Formula & Symmetry & Case & Method & Largest spin moment on one atom [μB] \\
\hline
KRhF6 & R-3 & at 5 GPa & MS0 & 1.224 \\
Gd1 O4 V1 & #125 & -3% uniaxial strain along [110], other dimensions held & PBEsol+U & 6.846 \\